[transition-state theory on r2SCAN+rVV10] amorphous SiO2 with 4.1 OH per nm², reaction O-H* + SiHCl3 → O-SiCl3* + H2 (first ligand exchange), 1.45 nm² cell (remark: this method missed its lab check on barriers; one patch of a glass that a learned potential made): log10(r/s⁻¹) per free site from the gas at 1 Torr and 100 °C = -7.4, log10(r/s⁻¹) per free site from the gas at 1 Torr and 200 °C = -5.8, log10(r/s⁻¹) per free site from the gas at 1 Torr and 300 °C = -4.6, log10(r/s⁻¹) per free site from the gas at 1 Torr and 400 °C = -3.9, log10 k for the surface reaction of the adsorbed reactant (k in s⁻¹, 100 °C) = -4.1, log10 k for the surface reaction of the adsorbed reactant (k in s⁻¹, 200 °C) = -0.8
[transition-state theory on r2SCAN+rVV10] H-Si(111) surface with each top Si atom singly terminated, etch step (*Si)3Si• + COF2(g) → (*Si)3SiF + COF(g) (the dangling bond taking F from COF2), supercell cross-section 1.15 nm² (remark: this method missed its lab check on barriers; a lower path may exist; semilocal DFT tends to lower or remove radicals' barriers): log10(r/s⁻¹) for barrier crossing per vacant site from the gas at 1 Torr and 25 °C = -12.0, log10(r/s⁻¹) for barrier crossing per vacant site from the gas at 1 Torr and 250 °C = -5.6, log10(r/s⁻¹) for barrier crossing per vacant site from the gas at 1 Torr and 600 °C = -1.9, log₁₀ of the surface reaction rate constant k (s⁻¹) from the adsorbed state at 25 °C = -4.2, log₁₀ of the surface reaction rate constant k (s⁻¹) from the adsorbed state at 250 °C = 3.2